Relaxed structures from a DFT study of these cases:
- RuO4 adsorbed on a full inhibitor layer of methanethiol (bound by MeSH → CH3S* + ½ H2; 6.2 per nm²) on bare TiN(100)
- the reaction RuO4 → RuO3* + O* at a full inhibitor layer of methanethiol (bound by MeSH → CH3S* + ½ H2; 6.2 per nm²) on bare TiN(100)
- the reaction RuO4 → RuO3* + O* at a full inhibitor layer of methanethiol (bound by MeSH → CH3S* + ½ H2; 6.2 per nm²), less one molecule per cell, on bare TiN(100)
- the reaction [CH2S]H* + RuO4 → [CH2S]ORuO2(OH)* at a full inhibitor layer of methanethiol (bound by MeSH → CH3S* + ½ H2; 6.2 per nm²), less one molecule per cell, on bare TiN(100)

They can include metastable forms and reference structures, such as a clean host or a free molecule. Learned potentials proposed many of the starting structures, and made any amorphous part.

A slab (C11H33N80O4RuS11Ti80), relaxed in r2SCAN+rVV10 with the first 80 atoms held:
220
Lattice="13.3585 0 0 0 13.3585 0 0 0 27.5" pbc="T T F"
N 0 0 6
N 6.679 0 6
Ti 4.676 0.668 6
Ti 11.355 0.668 6
N 2.672 1.336 6
N 9.351 1.336 6
Ti 0.668 2.004 6
Ti 7.347 2.004 6
N 5.343 2.672 6
N 12.023 2.672 6
Ti 3.34 3.34 6
Ti 10.019 3.34 6
N 1.336 4.008 6
N 8.015 4.008 6
Ti 6.011 4.676 6
Ti 12.691 4.676 6
N 4.008 5.343 6
N 10.687 5.343 6
Ti 2.004 6.011 6
Ti 8.683 6.011 6
N 0 6.679 6
N 6.679 6.679 6
Ti 4.676 7.347 6
Ti 11.355 7.347 6
N 2.672 8.015 6
N 9.351 8.015 6
Ti 0.668 8.683 6
Ti 7.347 8.683 6
N 5.343 9.351 6
N 12.023 9.351 6
Ti 3.34 10.019 6
Ti 10.019 10.019 6
N 1.336 10.687 6
N 8.015 10.687 6
Ti 6.011 11.355 6
Ti 12.691 11.355 6
N 4.008 12.023 6
N 10.687 12.023 6
Ti 2.004 12.691 6
Ti 8.683 12.691 6
Ti 0 0 8.112
Ti 6.679 0 8.112
N 4.676 0.668 8.112
N 11.355 0.668 8.112
Ti 2.672 1.336 8.112
Ti 9.351 1.336 8.112
N 0.668 2.004 8.112
N 7.347 2.004 8.112
Ti 5.343 2.672 8.112
Ti 12.023 2.672 8.112
N 3.34 3.34 8.112
N 10.019 3.34 8.112
Ti 1.336 4.008 8.112
Ti 8.015 4.008 8.112
N 6.011 4.676 8.112
N 12.691 4.676 8.112
Ti 4.008 5.343 8.112
Ti 10.687 5.343 8.112
N 2.004 6.011 8.112
N 8.683 6.011 8.112
Ti 0 6.679 8.112
Ti 6.679 6.679 8.112
N 4.676 7.347 8.112
N 11.355 7.347 8.112
Ti 2.672 8.015 8.112
Ti 9.351 8.015 8.112
N 0.668 8.683 8.112
N 7.347 8.683 8.112
Ti 5.343 9.351 8.112
Ti 12.023 9.351 8.112
N 3.34 10.019 8.112
N 10.019 10.019 8.112
Ti 1.336 10.687 8.112
Ti 8.015 10.687 8.112
N 6.011 11.355 8.112
N 12.691 11.355 8.112
Ti 4.008 12.023 8.112
Ti 10.687 12.023 8.112
N 2.004 12.691 8.112
N 8.683 12.691 8.112
N 6.681 0.013 10.241
Ti 11.35 0.6 10.204
Ti 4.637 0.702 10.212
N 9.353 1.332 10.236
Ti 0.713 1.975 10.216
Ti 7.354 2.047 10.216
N 12.022 2.654 10.244
Ti 3.354 3.338 10.245
Ti 9.996 3.381 10.218
Ti 6.039 4.725 10.248
Ti 12.679 4.679 10.234
Ti 1.999 6.021 10.223
N 6.684 6.689 10.228
Ti 11.3 7.345 10.243
N 9.349 8.017 10.236
Ti 7.384 8.639 10.237
Ti 3.325 10.008 10.228
Ti 12.669 11.348 10.234
Ti 5.997 11.358 10.236
N 10.694 12.002 10.204
Ti 2.004 12.686 10.246
Ti 8.731 12.655 10.193
N 0.001 13.344 10.24
N 2.675 1.336 10.281
N 5.358 2.698 10.26
N 1.336 3.997 10.267
N 8.015 4.022 10.291
N 10.683 5.343 10.286
N 4.008 5.355 10.27
Ti 8.689 5.999 10.309
N 13.335 6.671 10.267
Ti 4.665 7.372 10.254
N 2.671 8.015 10.268
Ti 0.68 8.655 10.252
N 12.022 9.341 10.262
N 5.355 9.359 10.255
Ti 10.023 10.044 10.253
N 1.331 10.675 10.283
N 8.01 10.682 10.274
N 4.003 12.032 10.259
Ti 6.677 0.006 12.21
N 11.306 0.627 12.247
Ti 9.357 1.25 12.229
Ti 12.008 2.661 12.213
N 1.937 5.992 12.248
N 7.36 8.687 12.224
N 8.694 12.682 12.236
N 4.723 0.731 12.26
N 0.64 1.954 12.258
N 7.407 1.967 12.289
N 10.044 3.284 12.253
N 3.401 3.358 12.319
N 12.688 4.585 12.31
N 6.001 4.745 12.267
N 8.702 6.001 12.315
N 4.669 7.404 12.305
N 11.299 7.386 12.273
N 0.657 8.623 12.314
Ti 5.351 9.402 12.309
N 3.388 10.036 12.264
N 10.004 10.07 12.324
Ti 8.034 10.731 12.341
N 5.998 11.427 12.323
N 12.707 11.358 12.266
N 1.96 12.675 12.331
Ti 0.004 13.324 12.344
Ti 5.373 2.707 12.36
Ti 1.365 3.934 12.362
Ti 3.967 5.399 12.365
Ti 13.34 6.637 12.363
Ti 11.987 9.357 12.368
Ti 1.384 10.607 12.389
Ti 3.996 12.094 12.357
Ti 2.689 1.338 12.697
Ti 8.034 3.968 12.679
Ti 10.701 5.332 12.689
Ti 6.671 6.699 12.703
Ti 2.676 7.991 12.737
Ti 9.325 8.05 12.717
Ti 10.815 12.023 13.028
O 6.801 6.827 14.376
O 9.096 8.132 14.418
H 12.432 2.359 14.455
S 2.959 6.275 14.547
S 3.766 0.028 14.571
S 1.698 2.641 14.584
S 6.345 3.461 14.551
S 9.61 4.154 14.618
S 12.102 6.398 14.552
S 2.415 9.589 14.6
S 6.608 9.825 14.628
S 12.1 10.315 14.589
S 12.567 13.274 14.69
H 10.833 1.593 14.835
S 9.238 12.59 14.783
H 7.433 1.333 15.003
C 11.908 1.568 15.012
H 13.205 4.335 15.209
H 3.809 3.622 15.269
H 5.685 11.904 15.336
H 1.744 12.271 15.301
H 0.568 8.312 15.513
C 6.887 2.079 15.585
C 12.794 5.205 15.72
H 4.447 7.754 15.739
C 2.941 3.199 15.77
H 4.98 6.077 15.825
C 2.57 12.784 15.787
H 9.574 6.156 15.942
C 4.111 6.726 15.862
Ru 7.638 8.231 15.875
C 1.368 8.928 15.921
C 6.042 11.014 15.855
H 6.009 1.612 16.033
C 9.079 5.186 16.009
H 8 5.319 15.971
H 10.261 9.622 15.983
C 11.344 9.561 16.033
H 12.092 1.817 16.059
H 11.631 8.512 16.08
H 2.176 0.274 16.346
H 0.239 5.696 16.271
H 3.252 2.343 16.37
H 7.545 2.461 16.367
H 2.488 3.955 16.411
H 12.01 4.892 16.411
H 5.231 10.571 16.433
H 0.938 9.765 16.471
H 6.89 11.25 16.497
H 3.082 12.094 16.459
C 9.807 12.532 16.505
H 1.994 8.332 16.585
H 10.893 12.604 16.557
H 3.608 6.614 16.823
O 8.544 9.403 16.769
H 9.365 4.686 16.935
O 6.645 7.328 16.908
H 11.703 10.097 16.912
H 9.473 11.592 16.946
H 9.35 0.009 17.036

A slab (C11H33N80O4RuS11Ti80, net moment 1 μB), relaxed in r2SCAN+rVV10 with the first 80 atoms held:
220
Lattice="13.3585 0 0 0 13.3585 0 0 0 27.5" pbc="T T F"
N 0 0 6
N 6.679 0 6
Ti 4.676 0.668 6
Ti 11.355 0.668 6
N 2.672 1.336 6
N 9.351 1.336 6
Ti 0.668 2.004 6
Ti 7.347 2.004 6
N 5.343 2.672 6
N 12.023 2.672 6
Ti 3.34 3.34 6
Ti 10.019 3.34 6
N 1.336 4.008 6
N 8.015 4.008 6
Ti 6.011 4.676 6
Ti 12.691 4.676 6
N 4.008 5.343 6
N 10.687 5.343 6
Ti 2.004 6.011 6
Ti 8.683 6.011 6
N 0 6.679 6
N 6.679 6.679 6
Ti 4.676 7.347 6
Ti 11.355 7.347 6
N 2.672 8.015 6
N 9.351 8.015 6
Ti 0.668 8.683 6
Ti 7.347 8.683 6
N 5.343 9.351 6
N 12.023 9.351 6
Ti 3.34 10.019 6
Ti 10.019 10.019 6
N 1.336 10.687 6
N 8.015 10.687 6
Ti 6.011 11.355 6
Ti 12.691 11.355 6
N 4.008 12.023 6
N 10.687 12.023 6
Ti 2.004 12.691 6
Ti 8.683 12.691 6
Ti 0 0 8.112
Ti 6.679 0 8.112
N 4.676 0.668 8.112
N 11.355 0.668 8.112
Ti 2.672 1.336 8.112
Ti 9.351 1.336 8.112
N 0.668 2.004 8.112
N 7.347 2.004 8.112
Ti 5.343 2.672 8.112
Ti 12.023 2.672 8.112
N 3.34 3.34 8.112
N 10.019 3.34 8.112
Ti 1.336 4.008 8.112
Ti 8.015 4.008 8.112
N 6.011 4.676 8.112
N 12.691 4.676 8.112
Ti 4.008 5.343 8.112
Ti 10.687 5.343 8.112
N 2.004 6.011 8.112
N 8.683 6.011 8.112
Ti 0 6.679 8.112
Ti 6.679 6.679 8.112
N 4.676 7.347 8.112
N 11.355 7.347 8.112
Ti 2.672 8.015 8.112
Ti 9.351 8.015 8.112
N 0.668 8.683 8.112
N 7.347 8.683 8.112
Ti 5.343 9.351 8.112
Ti 12.023 9.351 8.112
N 3.34 10.019 8.112
N 10.019 10.019 8.112
Ti 1.336 10.687 8.112
Ti 8.015 10.687 8.112
N 6.011 11.355 8.112
N 12.691 11.355 8.112
Ti 4.008 12.023 8.112
Ti 10.687 12.023 8.112
N 2.004 12.691 8.112
N 8.683 12.691 8.112
N 6.681 0.014 10.241
Ti 11.35 0.6 10.203
Ti 4.635 0.704 10.212
N 9.354 1.331 10.237
Ti 0.714 1.975 10.217
Ti 7.356 2.048 10.215
N 12.023 2.653 10.244
Ti 3.354 3.339 10.245
Ti 9.996 3.381 10.216
Ti 6.038 4.724 10.248
Ti 12.68 4.68 10.234
Ti 1.999 6.022 10.226
N 6.684 6.689 10.225
Ti 11.301 7.345 10.244
N 9.35 8.017 10.235
Ti 7.386 8.641 10.239
Ti 3.326 10.009 10.228
Ti 12.668 11.346 10.235
Ti 5.999 11.357 10.232
N 10.694 12.001 10.206
Ti 2.003 12.687 10.244
Ti 8.73 12.652 10.193
N 0.001 13.343 10.239
N 2.674 1.337 10.28
N 5.358 2.699 10.26
N 1.336 3.998 10.267
N 8.015 4.023 10.29
N 10.683 5.343 10.286
N 4.008 5.356 10.27
Ti 8.69 5.999 10.308
N 13.336 6.672 10.269
Ti 4.664 7.373 10.252
N 2.67 8.015 10.268
Ti 0.68 8.655 10.252
N 12.021 9.341 10.264
N 5.355 9.36 10.256
Ti 10.019 10.044 10.256
N 1.331 10.675 10.282
N 8.01 10.681 10.276
N 4.003 12.033 10.259
Ti 6.677 0.009 12.207
N 11.307 0.628 12.246
Ti 9.359 1.25 12.231
Ti 12.01 2.66 12.212
N 10.045 3.282 12.247
N 7.364 8.679 12.215
N 8.692 12.681 12.233
N 4.722 0.732 12.258
N 0.64 1.955 12.258
N 7.408 1.967 12.288
N 3.402 3.36 12.319
N 12.688 4.585 12.31
N 6.001 4.743 12.264
N 1.94 5.993 12.258
N 8.702 5.998 12.317
N 4.668 7.408 12.3
N 11.3 7.385 12.273
N 0.655 8.624 12.315
Ti 5.35 9.403 12.315
N 3.389 10.037 12.267
N 9.998 10.069 12.327
N 5.993 11.434 12.309
N 12.707 11.356 12.269
N 1.959 12.675 12.329
Ti 0.004 13.323 12.344
Ti 5.373 2.709 12.361
Ti 1.365 3.936 12.363
Ti 3.967 5.401 12.367
Ti 13.34 6.638 12.365
Ti 11.988 9.356 12.371
Ti 1.384 10.609 12.387
Ti 8.029 10.727 12.365
Ti 3.994 12.097 12.356
Ti 2.687 1.341 12.698
Ti 8.037 3.967 12.68
Ti 10.702 5.329 12.69
Ti 6.668 6.699 12.7
Ti 2.678 7.994 12.742
Ti 9.325 8.046 12.728
Ti 10.813 12.022 13.026
O 6.775 6.824 14.37
O 9.092 8.128 14.427
H 12.444 2.356 14.454
S 6.348 3.468 14.549
S 3.763 0.036 14.568
S 1.701 2.648 14.585
S 9.623 4.13 14.609
S 2.993 6.297 14.562
S 12.101 6.398 14.553
S 2.4 9.598 14.601
S 6.659 9.843 14.56
S 12.068 10.315 14.594
S 12.575 13.272 14.688
H 10.845 1.592 14.839
S 9.239 12.622 14.774
H 7.437 1.344 15.015
C 11.92 1.567 15.013
H 13.209 4.339 15.213
H 5.785 11.959 15.236
H 3.814 3.628 15.266
H 1.747 12.274 15.308
H 0.54 8.328 15.5
C 6.885 2.091 15.592
C 12.796 5.208 15.723
H 4.506 7.789 15.715
C 2.946 3.206 15.768
C 6.075 11.05 15.761
C 2.573 12.794 15.79
H 5 6.106 15.872
H 9.569 6.124 15.945
C 4.145 6.774 15.871
Ru 7.647 8.196 15.894
C 1.342 8.937 15.914
H 6.005 1.625 16.035
C 9.103 5.141 16.016
H 8.021 5.252 16.007
C 11.28 9.571 16.029
H 10.202 9.682 15.983
H 12.109 1.815 16.059
H 11.523 8.51 16.06
H 2.177 0.286 16.345
H 0.24 5.703 16.272
H 5.214 10.639 16.288
H 3.256 2.35 16.369
H 7.536 2.478 16.376
H 2.495 3.964 16.409
H 12.014 4.894 16.415
H 0.916 9.774 16.466
H 6.894 11.245 16.451
H 3.089 12.11 16.465
C 9.802 12.573 16.497
H 1.962 8.334 16.577
H 10.889 12.622 16.554
H 3.625 6.71 16.829
O 8.439 9.457 16.779
H 9.421 4.643 16.932
O 6.837 7.122 16.926
H 11.666 10.079 16.914
H 9.446 11.646 16.947
H 9.36 0.065 17.019

A slab (C11H33N80O4RuS11Ti80), relaxed in r2SCAN+rVV10 with the first 80 atoms held:
220
Lattice="13.3585 0 0 0 13.3585 0 0 0 27.5" pbc="T T F"
N 0 0 6
N 6.679 0 6
Ti 4.676 0.668 6
Ti 11.355 0.668 6
N 2.672 1.336 6
N 9.351 1.336 6
Ti 0.668 2.004 6
Ti 7.347 2.004 6
N 5.343 2.672 6
N 12.023 2.672 6
Ti 3.34 3.34 6
Ti 10.019 3.34 6
N 1.336 4.008 6
N 8.015 4.008 6
Ti 6.011 4.676 6
Ti 12.691 4.676 6
N 4.008 5.343 6
N 10.687 5.343 6
Ti 2.004 6.011 6
Ti 8.683 6.011 6
N 0 6.679 6
N 6.679 6.679 6
Ti 4.676 7.347 6
Ti 11.355 7.347 6
N 2.672 8.015 6
N 9.351 8.015 6
Ti 0.668 8.683 6
Ti 7.347 8.683 6
N 5.343 9.351 6
N 12.023 9.351 6
Ti 3.34 10.019 6
Ti 10.019 10.019 6
N 1.336 10.687 6
N 8.015 10.687 6
Ti 6.011 11.355 6
Ti 12.691 11.355 6
N 4.008 12.023 6
N 10.687 12.023 6
Ti 2.004 12.691 6
Ti 8.683 12.691 6
Ti 0 0 8.112
Ti 6.679 0 8.112
N 4.676 0.668 8.112
N 11.355 0.668 8.112
Ti 2.672 1.336 8.112
Ti 9.351 1.336 8.112
N 0.668 2.004 8.112
N 7.347 2.004 8.112
Ti 5.343 2.672 8.112
Ti 12.023 2.672 8.112
N 3.34 3.34 8.112
N 10.019 3.34 8.112
Ti 1.336 4.008 8.112
Ti 8.015 4.008 8.112
N 6.011 4.676 8.112
N 12.691 4.676 8.112
Ti 4.008 5.343 8.112
Ti 10.687 5.343 8.112
N 2.004 6.011 8.112
N 8.683 6.011 8.112
Ti 0 6.679 8.112
Ti 6.679 6.679 8.112
N 4.676 7.347 8.112
N 11.355 7.347 8.112
Ti 2.672 8.015 8.112
Ti 9.351 8.015 8.112
N 0.668 8.683 8.112
N 7.347 8.683 8.112
Ti 5.343 9.351 8.112
Ti 12.023 9.351 8.112
N 3.34 10.019 8.112
N 10.019 10.019 8.112
Ti 1.336 10.687 8.112
Ti 8.015 10.687 8.112
N 6.011 11.355 8.112
N 12.691 11.355 8.112
Ti 4.008 12.023 8.112
Ti 10.687 12.023 8.112
N 2.004 12.691 8.112
N 8.683 12.691 8.112
N 6.687 0.017 10.246
Ti 4.669 0.695 10.243
Ti 0.699 1.965 10.237
Ti 7.374 2.005 10.244
N 12.02 2.653 10.248
Ti 3.336 3.332 10.241
Ti 10 3.354 10.222
Ti 6.019 4.667 10.189
Ti 12.672 4.677 10.236
Ti 8.709 5.941 10.205
Ti 1.987 6.019 10.236
N 6.681 6.693 10.233
Ti 11.365 7.338 10.22
Ti 4.628 7.373 10.22
N 9.346 8 10.223
Ti 7.344 8.742 10.194
Ti 3.366 10.019 10.232
N 10.683 12.012 10.179
Ti 11.313 0.593 10.267
N 2.676 1.333 10.281
N 9.347 1.328 10.26
N 5.354 2.681 10.254
N 1.331 3.996 10.27
N 8.018 4 10.272
N 10.689 5.332 10.277
N 3.998 5.355 10.261
N 13.349 6.674 10.258
N 2.667 8.021 10.288
Ti 0.687 8.67 10.257
N 12.017 9.35 10.263
N 5.355 9.373 10.257
Ti 10.018 10.083 10.266
N 1.349 10.675 10.276
N 8.011 10.698 10.251
Ti 12.664 11.347 10.271
Ti 6.035 11.397 10.25
N 4.011 12.04 10.278
Ti 1.998 12.694 10.254
Ti 8.7 12.656 10.305
N 13.343 13.34 10.258
Ti 12.017 2.668 12.224
N 6.007 4.755 12.181
Ti 6.665 6.682 12.191
Ti 9.344 7.972 12.18
N 7.393 8.649 12.218
N 9.949 9.868 12.223
N 4.707 0.738 12.273
N 11.315 0.709 12.261
N 0.635 1.959 12.269
N 7.384 2.035 12.283
Ti 5.369 2.747 12.333
N 10.035 3.302 12.292
N 3.397 3.364 12.306
N 12.692 4.605 12.313
N 1.943 5.995 12.275
N 8.656 6.019 12.332
N 4.716 7.396 12.304
N 11.302 7.363 12.251
N 0.623 8.644 12.32
N 3.427 10.044 12.275
N 12.819 11.299 12.291
N 6.014 11.405 12.291
N 1.951 12.678 12.328
N 8.667 12.693 12.251
Ti 9.357 1.332 12.449
Ti 1.372 3.95 12.361
Ti 3.966 5.396 12.369
Ti 13.316 6.666 12.354
Ti 5.38 9.39 12.374
Ti 11.985 9.463 12.406
Ti 1.393 10.614 12.391
Ti 3.994 12.087 12.375
Ti 13.297 13.272 12.371
Ti 6.673 0.029 12.61
Ti 2.679 1.325 12.717
Ti 8.007 4.033 12.673
Ti 10.704 5.326 12.676
Ti 2.704 7.999 12.685
Ti 8.079 10.685 12.752
Ti 10.224 12.43 13.916
O 6.898 0.058 14.347
O 9.394 0.755 14.328
H 12.64 2.379 14.348
O 8.889 11.223 14.298
S 6.22 3.928 14.487
S 12.106 6.395 14.548
S 3.722 0.007 14.59
S 1.754 2.672 14.591
S 3.105 6.332 14.563
S 6.539 9.446 14.553
S 2.331 9.599 14.58
S 9.503 4.352 14.651
S 11.645 10.245 14.685
H 9.741 8.739 14.785
S 12.536 13.334 14.764
H 11.048 1.867 15.047
C 12.125 1.722 15.059
H 8.416 6.475 15.106
H 13.31 4.39 15.198
H 5.305 7.126 15.213
H 3.842 3.683 15.272
H 0.382 8.373 15.341
H 5.63 11.548 15.32
H 1.675 12.259 15.28
C 10.441 9.176 15.506
C 12.795 5.198 15.715
C 8.889 5.693 15.704
C 4.39 6.844 15.73
C 3.001 3.211 15.777
C 1.198 8.917 15.816
C 5.845 10.584 15.778
C 2.492 12.778 15.775
Ru 8.091 0.165 15.856
H 12.541 2.023 16.019
H 5.938 2.115 16.029
C 6.525 3.03 16.023
H 10.977 8.374 16.007
H 7.584 2.788 16.12
H 9.73 6.121 16.249
H 9.865 9.769 16.213
H 4.926 10.156 16.182
H 2.088 0.276 16.316
H 3.348 2.339 16.331
H 11.987 4.788 16.324
H 4.037 7.701 16.304
H 8.158 5.288 16.403
H 0.154 5.719 16.351
H 4.593 6.007 16.399
H 0.785 9.738 16.401
H 2.537 3.928 16.455
H 1.762 8.242 16.46
H 2.991 12.097 16.466
H 6.583 10.722 16.569
S 9.91 12.34 16.569
H 6.218 3.656 16.863
H 10.767 1.173 17.209
O 7.378 0.571 17.297
H 11.938 13.217 17.512
C 10.889 0.151 17.557
H 10.518 0.078 18.579

A slab (C10H30N80O4RuS10Ti80), relaxed in r2SCAN+rVV10 with the first 80 atoms held:
215
Lattice="13.3585 0 0 0 13.3585 0 0 0 27.5" pbc="T T F"
N 0 0 6
N 6.679 0 6
Ti 4.676 0.668 6
Ti 11.355 0.668 6
N 2.672 1.336 6
N 9.351 1.336 6
Ti 0.668 2.004 6
Ti 7.347 2.004 6
N 5.343 2.672 6
N 12.023 2.672 6
Ti 3.34 3.34 6
Ti 10.019 3.34 6
N 1.336 4.008 6
N 8.015 4.008 6
Ti 6.011 4.676 6
Ti 12.691 4.676 6
N 4.008 5.343 6
N 10.687 5.343 6
Ti 2.004 6.011 6
Ti 8.683 6.011 6
N 0 6.679 6
N 6.679 6.679 6
Ti 4.676 7.347 6
Ti 11.355 7.347 6
N 2.672 8.015 6
N 9.351 8.015 6
Ti 0.668 8.683 6
Ti 7.347 8.683 6
N 5.343 9.351 6
N 12.023 9.351 6
Ti 3.34 10.019 6
Ti 10.019 10.019 6
N 1.336 10.687 6
N 8.015 10.687 6
Ti 6.011 11.355 6
Ti 12.691 11.355 6
N 4.008 12.023 6
N 10.687 12.023 6
Ti 2.004 12.691 6
Ti 8.683 12.691 6
Ti 0 0 8.112
Ti 6.679 0 8.112
N 4.676 0.668 8.112
N 11.355 0.668 8.112
Ti 2.672 1.336 8.112
Ti 9.351 1.336 8.112
N 0.668 2.004 8.112
N 7.347 2.004 8.112
Ti 5.343 2.672 8.112
Ti 12.023 2.672 8.112
N 3.34 3.34 8.112
N 10.019 3.34 8.112
Ti 1.336 4.008 8.112
Ti 8.015 4.008 8.112
N 6.011 4.676 8.112
N 12.691 4.676 8.112
Ti 4.008 5.343 8.112
Ti 10.687 5.343 8.112
N 2.004 6.011 8.112
N 8.683 6.011 8.112
Ti 0 6.679 8.112
Ti 6.679 6.679 8.112
N 4.676 7.347 8.112
N 11.355 7.347 8.112
Ti 2.672 8.015 8.112
Ti 9.351 8.015 8.112
N 0.668 8.683 8.112
N 7.347 8.683 8.112
Ti 5.343 9.351 8.112
Ti 12.023 9.351 8.112
N 3.34 10.019 8.112
N 10.019 10.019 8.112
Ti 1.336 10.687 8.112
Ti 8.015 10.687 8.112
N 6.011 11.355 8.112
N 12.691 11.355 8.112
Ti 4.008 12.023 8.112
Ti 10.687 12.023 8.112
N 2.004 12.691 8.112
N 8.683 12.691 8.112
Ti 4.635 0.713 10.22
N 9.353 1.335 10.222
Ti 7.398 2.042 10.228
N 5.352 2.684 10.249
N 12.02 2.651 10.236
Ti 3.328 3.329 10.238
Ti 5.995 4.672 10.208
Ti 1.986 6.006 10.235
Ti 8.705 5.951 10.238
N 6.681 6.692 10.24
Ti 11.362 7.303 10.187
Ti 4.63 7.387 10.232
N 9.352 8.011 10.23
Ti 0.723 8.66 10.223
Ti 7.355 8.736 10.188
N 12.024 9.338 10.237
Ti 3.355 10.027 10.234
Ti 9.994 10.069 10.218
Ti 6.027 11.356 10.23
Ti 12.682 11.364 10.206
Ti 2.009 12.696 10.245
Ti 8.719 12.674 10.232
N 6.682 0.018 10.251
Ti 11.321 0.672 10.26
N 2.66 1.335 10.28
Ti 0.664 1.972 10.252
Ti 10.032 3.33 10.276
N 1.33 3.99 10.277
N 8.016 4.012 10.293
Ti 12.668 4.626 10.26
N 10.692 5.325 10.295
N 3.998 5.356 10.263
N 13.352 6.656 10.259
N 2.674 8.015 10.288
N 5.353 9.367 10.251
N 1.344 10.679 10.266
N 8.016 10.706 10.275
N 4.013 12.04 10.268
N 10.69 12.022 10.278
N 13.347 13.346 10.263
Ti 6.685 0.019 12.211
N 10.02 3.333 12.247
N 5.992 4.762 12.244
Ti 6.678 6.691 12.201
N 11.308 7.372 12.209
Ti 9.348 8.014 12.192
N 7.397 8.669 12.221
Ti 12.029 9.338 12.199
N 12.699 11.27 12.221
N 11.332 0.638 12.268
N 4.713 0.73 12.266
N 0.632 1.934 12.283
N 7.364 1.985 12.271
N 3.385 3.353 12.317
N 12.703 4.607 12.306
N 1.939 5.993 12.292
N 4.72 7.408 12.304
N 0.64 8.635 12.308
Ti 5.385 9.399 12.346
N 3.412 10.048 12.273
N 10.042 9.983 12.33
N 6.023 11.432 12.322
N 1.959 12.675 12.331
N 8.662 12.706 12.281
Ti 5.343 2.728 12.355
Ti 1.341 3.937 12.374
Ti 3.971 5.397 12.363
N 8.66 6.056 12.365
Ti 13.342 6.673 12.367
Ti 1.383 10.621 12.374
Ti 3.985 12.093 12.367
Ti 13.342 13.291 12.358
Ti 7.968 4.003 12.586
Ti 10.716 5.366 12.558
Ti 2.671 1.337 12.726
Ti 9.339 1.332 12.663
Ti 12.003 2.646 12.71
Ti 2.689 8.01 12.681
Ti 8.019 10.69 12.68
Ti 10.708 11.999 12.684
O 9.429 1.48 14.343
O 11.759 2.688 14.404
S 6.213 3.523 14.533
S 12.158 6.581 14.53
S 6.66 9.548 14.54
S 12.473 12.254 14.535
S 3.745 0.015 14.587
S 1.635 2.624 14.594
S 9.442 4.458 14.632
S 3.191 6.353 14.561
S 2.279 9.663 14.566
S 9.208 11.621 14.649
H 10.302 9.484 15.033
H 5.385 7.242 15.088
H 7.27 1.44 15.18
H 8.512 6.572 15.224
H 0.146 8.726 15.25
H 3.73 3.62 15.308
H 5.736 11.665 15.262
H 1.656 12.376 15.292
H 13.13 4.56 15.417
C 6.56 2.131 15.638
C 13.14 5.611 15.704
H 0.801 5.994 15.697
C 4.532 6.87 15.656
C 9.85 10.26 15.656
C 6.013 10.731 15.749
H 12.514 0.922 15.842
C 2.858 3.192 15.799
C 8.842 5.698 15.791
C 1.022 9.133 15.755
C 2.521 12.807 15.794
H 5.619 1.625 15.852
Ru 10.306 2.73 15.89
C 12.089 13.286 15.976
H 11.008 13.356 16.097
H 9.03 9.824 16.228
H 5.128 10.299 16.217
H 4.837 6.008 16.25
H 4.178 7.669 16.31
H 0.727 10.001 16.346
H 10.607 10.656 16.332
H 2.203 0.3 16.395
H 3.167 2.344 16.41
H 2.385 3.946 16.428
H 8.005 5.284 16.352
H 1.444 8.367 16.407
H 2.985 12.052 16.429
H 9.664 5.965 16.453
H 6.776 10.929 16.503
H 7.009 2.501 16.558
H 12.697 5.699 16.693
O 11.316 3.751 16.834
O 9.261 1.81 16.859
H 12.528 12.813 16.855
